First-principles data

Calculations on CsNO$_3$ (space group Pmmn) (+2% biaxial strain parallel to (100), zero out-of-plane strain) with SOGGA yield a strain energy of 1.313 meV atom⁻¹ and a mean in-plane stress (negative in compression) of 0.937 GPa. Calculations on LaLu3N2Se2F2 (space group Cm) (+1% biaxial strain in the (010) plane) with PET-MAD-S 1.6 (machine-learned potential) yield a strain energy of 1.662 meV atom⁻¹ and a mean in-plane stress (negative in compression) of 1.383 GPa. With PBEsol, we obtain for NiPtCu8 (space group P4/m) (+1.6% biaxial strain in the (001) plane) a strain energy of 2.392 meV atom⁻¹ and a mean in-plane stress (negative in compression) of 1.980 GPa. With PBEsol, we obtain for alpha-quartz GeO$_2$ ([1-100] axis strained by +1.6%, remaining dimensions unchanged) a strain energy of 0.599 meV atom⁻¹ and an applied uniaxial stress (σ > 0 for tension) of 0.875 GPa. With BEEF-vdW, we obtain for Sr$_3$Al$_2$As$_3$P (space group C2) ([100] axis strained by +2.4%, remaining dimensions unchanged) a strain energy of 3.692 meV atom⁻¹ and an applied uniaxial stress (σ > 0 for tension) of 1.793 GPa. With LDA, we obtain for CdHg$_5$Te$_6$ (space group P3m1) (-1.6% strain applied along the [0001] axis) a strain energy of 1.384 meV atom⁻¹ and an applied uniaxial stress (σ > 0 for tension) of -0.830 GPa. Calculations on tetragonal LaVO4 (space group I41/amd) (+1% uniaxial strain along [001]) with PBEsol yield a strain energy of 1.051 meV atom⁻¹ and an applied uniaxial stress (σ > 0 for tension) of 2.351 GPa. Calculations on Li$_3$ClI$_2$ (space group Imm2) ((001) plane strained biaxially by +1.5%) with PBEsol yield a strain energy of 0.503 meV atom⁻¹ and a mean in-plane stress (negative in compression) of 0.190 GPa. Calculations on TiPt$_2$S$_3$Se$_3$ (space group P3m1) ((0001) plane strained biaxially by -1.5%) with r2SCAN+D3(BJ) yield a strain energy of 5.197 meV atom⁻¹ and a mean in-plane stress (negative in compression) of -2.690 GPa. With r2SCAN+SOC, we obtain for SrGeF$_6$ (space group Fm-3m) ((111) plane strained biaxially by +1.2%) a strain energy of 0.569 meV atom⁻¹ and a mean in-plane stress (negative in compression) of 0.412 GPa. Calculations on ordered CdS$_{0.2}$Te$_{0.8}$ (space group I-4) (+1.12% [001]/[110] shear strain) with PBEsol yield a strain energy of 0.259 meV atom⁻¹ and a shear stress σ$_s$ of 0.232 GPa. Calculations on tetragonal SrTiO$_3$ (space group I4/mcm) (+2.4% [110]/[001] shear strain) with r2SCAN+rVV10 yield a strain energy of 2.306 meV atom⁻¹ and a shear stress σ$_s$ of 2.708 GPa. Calculations on ZnAl$_2$O$_4$ spinel (space group Fd-3m) (-1.5% strain applied along the [111] axis) with PET-OMat-S (machine-learned potential) yield a strain energy of 2.315 meV atom⁻¹ and an applied uniaxial stress (σ > 0 for tension) of -5.042 GPa. With rVV10, we obtain for Mo2W2Se7S (space group Cm) (-1.5% uniaxial strain along [001]) a strain energy of 2.460 meV atom⁻¹ and an applied uniaxial stress (σ > 0 for tension) of -2.522 GPa. With r2SCAN, we obtain for Zn$_4$As$_2$IBr (space group I-4) ((100) plane strained biaxially by +0.8%) a strain energy of 0.525 meV atom⁻¹ and a mean in-plane stress (negative in compression) of 0.398 GPa. Calculations on Hg$_2$GeSiAs$_4$ (space group I-4) (+2% strain applied along the [001] axis) with PBEsol yield a strain energy of 1.508 meV atom⁻¹ and an applied uniaxial stress (σ > 0 for tension) of 1.010 GPa. With r2SCAN, we obtain for CdSiP$_2$ chalcopyrite ((001) plane strained biaxially by -1%) a strain energy of 1.506 meV atom⁻¹ and a mean in-plane stress (negative in compression) of -1.095 GPa. With PBEsol, we obtain for CsSnH (space group Ama2) (+0.75% [010]/[100] shear strain) a strain energy of 0.013 meV atom⁻¹ and a shear stress σ$_s$ of 0.017 GPa. Calculations on ZnSiN2 (space group I-42d) (-0.5% biaxial strain in the (001) plane) with PBEsol yield a strain energy of 0.561 meV atom⁻¹ and a mean in-plane stress (negative in compression) of -1.416 GPa. Calculations on B19 TiPt (space group Pmma) ([001] axis strained by +4.5%, remaining dimensions unchanged) with PET-OMat-S (machine-learned potential) yield a strain energy of 26.39 meV atom⁻¹ and an applied uniaxial stress (σ > 0 for tension) of 11.38 GPa. Calculations on HgZnCdSe3 (space group Cc) (-1% uniaxial strain along [010]) with r2SCAN yield a strain energy of 0.446 meV atom⁻¹ and an applied uniaxial stress (σ > 0 for tension) of -0.532 GPa. With PET-OMat-S (machine-learned potential), we obtain for InVO4 (space group Cmcm) (+0.75% shear strain between [010] and [001]) a strain energy of 0.121 meV atom⁻¹ and a shear stress σ$_s$ of 0.340 GPa. Calculations on monoclinic WO3 (space group P21/c) (+3% uniaxial strain along [010], other dimensions held) with PBEsol yield a strain energy of 3.677 meV atom⁻¹ and an applied uniaxial stress (σ > 0 for tension) of 3.327 GPa. With PET-OMat-S (machine-learned potential), we obtain for Sc$_3$Ni$_2$Zn (space group P4/mmm) ((100) plane strained biaxially by -1.2%) a strain energy of 1.905 meV atom⁻¹ and a mean in-plane stress (negative in compression) of -1.542 GPa. Calculations on SrCO3 (space group R3m) (-2.25% biaxial strain in the (11-20) plane) with PBEsol yield a strain energy of 5.210 meV atom⁻¹ and a mean in-plane stress (negative in compression) of -2.821 GPa. With Tersoff (force field), we obtain for Si$_5$C$_3$ (space group R3m) ([0001] axis strained by +2%, remaining dimensions unchanged) a strain energy of 6.106 meV atom⁻¹ and an applied uniaxial stress (σ > 0 for tension) of 7.932 GPa. Calculations on C (space group Fd-3m) ([111] axis strained by +2.4%, remaining dimensions unchanged) with PBEsol yield a strain energy of 11.43 meV atom⁻¹ and an applied uniaxial stress (σ > 0 for tension) of 26.99 GPa. Calculations on rock-salt HfN (+3.6% [001]/[110] shear strain) with PET-OMAD-S (machine-learned potential) yield a strain energy of 5.456 meV atom⁻¹ and a shear stress σ$_s$ of 4.083 GPa. With PBEsol, we obtain for chalcopyrite CdSiAs$_2$ ((100) plane strained biaxially by +1%) a strain energy of 1.353 meV atom⁻¹ and a mean in-plane stress (negative in compression) of 0.908 GPa. Calculations on W$_2$Co$_3$Al (space group Cmmm) (-3.6% biaxial strain parallel to (001), zero out-of-plane strain) with EAM (force field) yield a strain energy of 45.08 meV atom⁻¹ and a mean in-plane stress (negative in compression) of -15.94 GPa. With OFR2, we obtain for GePb2Si2C4Sn (space group P1) (+1% uniaxial strain along [001]) a strain energy of 0.964 meV atom⁻¹ and an applied uniaxial stress (σ > 0 for tension) of 2.049 GPa. Calculations on Al$_3$BN$_4$ (space group P-43m) (+1% biaxial strain parallel to (110), zero out-of-plane strain) with r2SCAN yield a strain energy of 3.382 meV atom⁻¹ and a mean in-plane stress (negative in compression) of 5.762 GPa.